Computed values

1. cristobalite-like germanium diselenide (space group I-42d), Te-on-Se substitution: r²SCAN+rVV10 Te–Ge nearest-neighbour bond length for charge +1 2.63 angstrom, off-center distance of the Te dopant, charge state +1 0.40 angstrom, Te–Ge nearest-neighbour bond length for charge -2 2.56 angstrom, off-center distance of the Te dopant, charge state -2 0.59 angstrom